Calculated properties

Formula & Space group & Case & measured & Theory & Remark & Result \\
\hline
TiV2O4 & P-1 & - & - & r²SCAN+U & - & total magnetic moment per atom 0.00 μ_B/atom \\
Sr$_3$NbO$_6$ & P2$_1$/c & - & - & DFT (r2SCAN) & - & average volume per atom 15.2 Å^3/atom \\
ZrTaSb & I4/mmm & - & - & DFT (r2SCAN) & - & modulus of rigidity 47 GPa; tensile modulus 128 GPa \\
Sr$_{16}$Cu$_7$MnO$_{28}$ & P1 & - & - & r²SCAN+U & - & ρ$_{calc}$ 5.39 g cm⁻³; energy relative to competing phases 17 meV/atom \\
LiNbO3-type zinc metatitanate & R3c & - & ZnTiO3 (R-3): band gap 3.1 eV & hybrid DFT (HSE06) & - & computed band gap 4.58 eV \\
luberoite (Pt$_5$Se$_4$) & - & - & - & DFT (r2SCAN) & - & modulus of rigidity 54 GPa; tensile modulus 143 GPa \\
NdNiGe$_2$ & Cmcm & (001) facet, non-spin-polarized & - & DFT (r2SCAN) & - & vacuum work function 3.99 eV \\
AlSe (aluminium monoselenide) & R$\bar{3}$m & - & - & hybrid DFT (HSE06) & - & computed band gap 1.78 eV \\
Nd$_3$Pd$_5$Sn$_5$ & C2/m & (100) facet & - & DFT (r2SCAN) & on the Nd side of (100), with the saddle 0.20 eV below the gas & r2SCAN activation energy for H$_2$O dissociation from the gas phase 0.00 eV \\
La$_2$Ni$_4$CuGe$_3$ & P$\bar{4}$m2 & (112) facet & - & the study of adsorption in HSE06 (starting from r²SCAN's structures) & - & ΔE_H* (HSE06) -0.70 eV; ΔE$_{ads}$(CO) at the HSE06 level -1.606 eV; atomic hydrogen adsorption energy minus CO adsorption energy with the HSE06 hybrid functional 0.91 eV \\
BaPtAs & P213 & (110) surface & - & DFT (r2SCAN) & - & surface energy σ 0.69 J/m^2 \\
TbNiGe$_2$ & Cmcm & (001) facet, non-spin-polarized & - & DFT-PBEsol & - & surface energy σ 1.19 J/m^2 \\